Computed values

| crystal | symmetry | case | functional | remark | result |
|---|---|---|---|---|---|
| Ti₂Si₃Nb₂C₇ | Cm | - | r²SCAN+SOC | - | density of states within about 0.4 eV of the Fermi level 0.274 states/eV per atom |
| In3AlSb4 | C2 | neutral Al-on-Sb antisite (next to 2 Al and 2 In), 48-atom cell, from the pure elements | LAK | doubtful: it includes the strain energy of another functional's geometry | formation energy 2.05 eV |
| Ti₆CuTe₂ | - | film, in (10-10) orientation,, around 12 Å in thickness, indices relative to the ordered structure's axes, outermost Ti exchanged for Hf | DFT-PBEsol | - | work function 3.76 eV |
| Ti₄AlC₂S | P-6m2 | (11-20) surface, film thickness 4.7 Å | HISS | - | density of states within about 0.2 eV of the Fermi level 0.447 states/eV per atom |
| HfZrCN | I-4m2 | neutral N vacancy, 32-atom cell, from the pure elements | PET-OMat-S (machine-learned potential) | - | formation energy 3.62 eV |
| TiIn₂ | Cmmm | (1 0 0) surface, film thickness 4.2 Å | DFT-HSE06 | - | work function 3.90 eV |
| Al₃GaSe₂S₂Te₂ | P1 | - | HSE12 | - | median energy of the optical transitions 6.814 eV |
| BeP₂ | P2₁/c | (0 0 1) surface, film thickness 6.9 Å | rSCAN | - | electron affinity 3.82 eV |